Formula, Space group, Theory, Highest Γ-point phonon frequency of the simulation cell [cm^-1]
AgGa2AsS2, I-4m2, HSE06, 347.1